Calculated properties

When scandium and hydrogen co-doped monoclinic HfO2 (P21/c) with cation-site and anion-site dopant fractions of 6.25% and 3.12% respectively (zero stress, one Hf30Sc2O62H2 special quasirandom structure (SQS)) is calculated with r2SCAN+rVV10, the mean Bader net atomic charge on scandium is 2.11 e, the mean Bader net atomic charge on hafnium is 2.72 e, the mean Bader net atomic charge on oxygen is -1.36 e and the mean Bader net atomic charge on hydrogen is -0.63 e.

We ran r2SCAN+rVV10 on polar orthorhombic Hf0.5Zr0.5O2 (space group Pca2_1) with 9.38% of the cations replaced by Sc and 9.38% by V (zero stress, one Hf13Zr13Sc3V3O64 special quasirandom structure (SQS)) and found that its mean Bader net atomic charge on scandium is 2.13 e, its mean Bader net atomic charge on hafnium is 2.72 e, its mean Bader net atomic charge on zirconium is 2.69 e, its mean Bader net atomic charge on vanadium is 2.35 e and its mean Bader net atomic charge on oxygen is -1.31 e.